First-principles data

[r2SCAN meta-GGA] Sr₂YLuAg₂Se₆ (space group Cm): calculated Eg^dir = 1.151 eV
[HSE06 hybrid DFT] BaZnO₂ (space group R3̄m), 2 GPa: calculated Eg^dir = 4.695 eV
[DFT (PBEsol)] Sr₃Hf₂PbO₉ (space group P3̄m1): calculated VBM–CBM gap = 3.2 eV
[DFT (PBEsol)] moncheite (PtTe₂), [112̄0] axis strained by +1%, remaining dimensions unchanged (remark: without LO-TO splitting): maximum zone-center phonon frequency (no LO-TO splitting) = 169 1/cm
[PET-OMAD-S+D3(BJ) (machine-learned potential)] Zn₂Al₂Se₃Te₂ (space group P3̄m1): elastic constant C44 = 16.35 GPa, Poisson's ratio (Hill) = 0.291
[CAM-B3LYP] In₄Al₃As₂Sb₅ (space group R3m): calculated Eg^dir = 2.372 eV
[r2SCAN meta-GGA] RbNaCdF₆ (space group P312) (remark: doubtful: a missing or small moment may come from starting with too little spin, or none): heat of formation = -2.0 eV atom⁻¹
[DFT (PBEsol)] Lu₄O₄H₃F (space group Pm): heat of formation = -2.7 eV atom⁻¹
[DFT (PBEsol)] Cs₂K₂ZnP₂ (space group R3̄m), +1.5% equibiaxial strain in (112̄0), other strain components zero: calculated VBM–CBM gap = 0.9 eV
[PET-OMAD-S (machine-learned potential)] Si-III, 6 GPa: lowest optical-branch frequency at the BZ center (negative for an imaginary mode) = 34.62 1/cm
[HSE06 hybrid DFT] Pt₄Ni (space group I4/m): calculated VBM–CBM gap = 0.0 eV
[DFT (PBEsol)] Ba2N2Br (space group C2/c), -2.4% uniaxial strain along [100], other dimensions held: lowest optical-branch frequency at the BZ center (negative for an imaginary mode) = 65.76 1/cm